First-principles data

compound & space group & system & theory & remark & result \\
\hline
theta-Al2O3 & C2/m & Si on Al's site, charge 0, spin 1/2, on the Al site with 4 O at a mean 1.77 Å, about C1 symmetry, nucleus: O with 1 Si at 1.70 Å and 2 Al at 1.82 to 1.83 Å, 1.7 Å from the atom with the most spin & DD-PBE0 on HSE06 geometries & this charge is never the stable one & a$_{iso}$(¹⁷O) -171 MHz; anisotropic part b of the ¹⁷O hyperfine interaction (A∥ = a$_{iso}$ + 2b) -15.0 MHz; ¹⁷O quadrupolar coupling constant C$_{Q}$ 3.76 MHz; net unpaired spin inside the atomic Voronoi polyhedron 0.106 electrons \\
monoclinic HfO2 & P21/c & Mg on Hf's site next to W on Hf's site, charge -1, spin 1/2, about C1 symmetry, nucleus: O with 1 W at 1.93 Å and 2 Hf at 2.13 to 2.17 Å, 1.93 Å from the atom with the most spin & r²SCAN on HSE06 geometries & in a test radical the isotropic part was over 25% off the all-electron value & a$_{iso}$(¹⁷O) -0.79 MHz; anisotropic part b of the ¹⁷O hyperfine interaction (A∥ = a$_{iso}$ + 2b) -5.29 MHz \\
monoclinic ZrO2 & P21/c & W on Zr's site, charge -1, spin 3/2, about C1 symmetry, nucleus: O with 3 Zr at 2.13 to 2.28 Å and 1 W at 2.20 Å, 2.2 Å from the atom with the most spin & DFT-HSE06 & - & a$_{iso}$(¹⁷O) -2.62 MHz; anisotropic part b of the ¹⁷O hyperfine interaction (A∥ = a$_{iso}$ + 2b) 1.56 MHz; ¹⁷O quadrupolar coupling constant C$_{Q}$ -1.07 MHz; quadrupolar asymmetry parameter η$_{Q}$ 0.40; net unpaired spin inside the atomic Voronoi polyhedron 0.078 electrons; site-projected net spin of s character (PAW sphere) 0.001 electrons \\
hafnium zirconate & Pc & $\mathrm{Y_{Zr}}$-$\mathrm{Y_{Zr}}$ complex, polar orthorhombic phase, Hf and Zr in alternate (001) planes, charge -1, spin 1/2, about C1 symmetry, nucleus: O with 2 Hf at 2.05 to 2.25 Å and 1 Zr at 2.18 Å, 2.38 Å from the atom with the most spin & DFT-HSE06 & this charge is never the stable one & a$_{iso}$(¹⁷O) -34.9 MHz; anisotropic part b of the ¹⁷O hyperfine interaction (A∥ = a$_{iso}$ + 2b) -38.4 MHz; ¹⁷O quadrupolar coupling constant C$_{Q}$ -3.69 MHz; quadrupolar asymmetry parameter η$_{Q}$ 0.53; net unpaired spin inside the atomic Voronoi polyhedron 0.232 electrons; site-projected net spin of s character (PAW sphere) 0.006 electrons \\